First-principles data

W diffusion along the coincidence interface of Ru(0001) with two sheets of graphene, matched at 13:16 surface cells, rotated by 13.9°, graphene strained by -1% and -1% | rev-vdW-DF2 (remark: the same calculation in r2SCAN missed its lab check; an idealized interface) | migration barrier of the pair of substitutional W and a vacancy on Ru sites (along [2-1-10]): 2.49 eV | migration barrier of the pair of substitutional W and a vacancy on Ru sites (along [01-10]): 2.49 eV